With RPBE//rev-vdW-DF2, we obtain for the reaction Ni(dmap)2* → Ni(CH3N(CH3)CHCH(CH3)O)(dmap)* + H* on Ni/Si-terminated NiSi(111) precovered with 3.9 CH3 per nm² (1.54 nm² cell, dmap: 1-dimethylamino-2-propoxide) (remark: a bond is so stretched that an adsorbate may be little more than its pieces; the layer rearranges into a higher form than its reference, and a lower one may exist) an activation energy from the adsorbed reactant of 2.27 eV.

Calculations on the reaction Ir(cod)(Cp)* → Ir(cod)* + (Cp)* on Ir(111) precovered with 1.2 (Cp) per nm² (1.61 nm² cell, cod: 1,5-cyclooctadiene) with r2SCAN+rVV10//rev-vdW-DF2 (remark: the same calculation in rev-vdW-DF2 missed its lab check on clean surfaces' barriers; DFT didn't follow the whole path) yield an activation energy from the adsorbed reactant of 1.16 eV.